Simulation summary

With BEEF-vdW, we obtain for O4RuSi (Cmmm) (remark: without LO-TO splitting) a maximum zone-center phonon frequency (no LO-TO splitting) of 843 cm-1.
Calculations on MgSn2P2 (R-3m) with PBEsol (remark: without LO-TO splitting) yield a maximum zone-center phonon frequency (no LO-TO splitting) of 274 cm-1.
Calculations on Ag2Ca3Sn (P4/mmm) with HSE06 (remark: without LO-TO splitting) yield a maximum zone-center phonon frequency (no LO-TO splitting) of 176 cm-1.
With MACE-MPA-0 (machine-learned potential), we obtain for Cu4InPt (P-6m2) (remark: without LO-TO splitting) a maximum zone-center phonon frequency (no LO-TO splitting) of 220 cm-1.
Calculations on AlN4P4Sb7 (P3m1) with PET-OMat-S (machine-learned potential) (remark: without LO-TO splitting) yield a maximum zone-center phonon frequency (no LO-TO splitting) of 594 cm-1.
Calculations on ordered CdMnSe0.5Te1.5 (P3m1) with MACE-MPA-0 (machine-learned potential) (remark: without LO-TO splitting) yield a maximum zone-center phonon frequency (no LO-TO splitting) of 179 cm-1.
With MACE-MPA-0 (machine-learned potential), we obtain for Au2CoSn (Fm-3m) (remark: not the ground state; without LO-TO splitting) a maximum zone-center phonon frequency (no LO-TO splitting) of 122 cm-1.
Calculations on Mn3Nb2Ti (P4/mmm) with PET-OMat-S (machine-learned potential) (remark: without LO-TO splitting) yield a maximum zone-center phonon frequency (no LO-TO splitting) of 315 cm-1.
Calculations on CoMgSc2 (P4/mmm) with PBEsol (remark: without LO-TO splitting) yield a maximum zone-center phonon frequency (no LO-TO splitting) of 250 cm-1.
Calculations on AlAuCu2 (F-43m) with EAM (force field) (remark: without LO-TO splitting) yield a maximum zone-center phonon frequency (no LO-TO splitting) of 235 cm-1.
Calculations on InNScTi2 (P4/mmm) with PBEsol (remark: without LO-TO splitting) yield a maximum zone-center phonon frequency (no LO-TO splitting) of 577 cm-1.
With rigid-ion Morse (force field), we obtain for Ca4O10Ti3 (I4/mmm) (remark: without LO-TO splitting) a maximum zone-center phonon frequency (no LO-TO splitting) of 760 cm-1.
With PET-OMat-S (machine-learned potential), we obtain for GaLaZn (C2/m) (remark: without LO-TO splitting) a maximum zone-center phonon frequency (no LO-TO splitting) of 190 cm-1.
With PET-OMat-S (machine-learned potential), we obtain for IrPd3 (P6_3/mmc) (remark: without LO-TO splitting) a maximum zone-center phonon frequency (no LO-TO splitting) of 222 cm-1.
With PET-OMat-S (machine-learned potential), we obtain for Ti2Mo8AlNi (P-1) (remark: without LO-TO splitting) a maximum zone-center phonon frequency (no LO-TO splitting) of 330 cm-1.
With PBEsol, we obtain for Ga2MgTi (P4/mmm) (remark: without LO-TO splitting) a maximum zone-center phonon frequency (no LO-TO splitting) of 325 cm-1.
With r2SCAN, we obtain for Sr2PdPt5Al4 (Cmmm) (remark: without LO-TO splitting) a maximum zone-center phonon frequency (no LO-TO splitting) of 399 cm-1.
Calculations on MgIn2SiO6 (R-3) with PBEsol (remark: without LO-TO splitting) yield a maximum zone-center phonon frequency (no LO-TO splitting) of 720 cm-1.
With PET-OMAD-S (machine-learned potential), we obtain for chalcopyrite MgSb2Sn (remark: without LO-TO splitting) a maximum zone-center phonon frequency (no LO-TO splitting) of 253 cm-1.
With PET-MAD-S 1.6 (machine-learned potential), we obtain for CdF6Si (R-3) (remark: without LO-TO splitting) a maximum zone-center phonon frequency (no LO-TO splitting) of 699 cm-1.
With SevenNet-0 (machine-learned potential), we obtain for FNbO3Tl2 (I4mm) (remark: without LO-TO splitting) a maximum zone-center phonon frequency (no LO-TO splitting) of 712 cm-1.
With PBEsol, we obtain for AlCr4W (F-43m) (remark: without LO-TO splitting) a maximum zone-center phonon frequency (no LO-TO splitting) of 434 cm-1.
With PET-OMat-S (machine-learned potential), we obtain for AlIr4Mn2Tl (P4/mmm) (remark: not the ground state; without LO-TO splitting) a maximum zone-center phonon frequency (no LO-TO splitting) of 336 cm-1.
With PBEsol, we obtain for Ag3Au2Ni4 (C2/m) (remark: without LO-TO splitting) a maximum zone-center phonon frequency (no LO-TO splitting) of 228 cm-1.
Calculations on CoPd7 (Fm-3m) with PBEsol (remark: without LO-TO splitting) yield a maximum zone-center phonon frequency (no LO-TO splitting) of 249 cm-1.
With LDA, we obtain for GeNi2Se4 (Fd-3m) (remark: without LO-TO splitting) a maximum zone-center phonon frequency (no LO-TO splitting) of 258 cm-1.
With HSEsol, we obtain for GaMgZn (P6_3/mmc) (remark: without LO-TO splitting) a maximum zone-center phonon frequency (no LO-TO splitting) of 274 cm-1.
With MACE-MPA-0 (machine-learned potential), we obtain for ordered TiW0.5Mo0.5Cr (C2/m) (remark: without LO-TO splitting) a maximum zone-center phonon frequency (no LO-TO splitting) of 266 cm-1.
With PET-OMat-S (machine-learned potential), we obtain for CoMn5Pt6 (Cmmm) (remark: without LO-TO splitting) a maximum zone-center phonon frequency (no LO-TO splitting) of 252 cm-1.
Calculations on KLiPRb (P6_3mc) with PBEsol (remark: without LO-TO splitting) yield a maximum zone-center phonon frequency (no LO-TO splitting) of 292 cm-1.
Calculations on HfMgO6Y2 (R-3) with PBEsol (remark: without LO-TO splitting) yield a maximum zone-center phonon frequency (no LO-TO splitting) of 691 cm-1.
With PET-OMAD-S (machine-learned potential), we obtain for Ta4TiW5 (P4/mmm) (remark: without LO-TO splitting) a maximum zone-center phonon frequency (no LO-TO splitting) of 265 cm-1.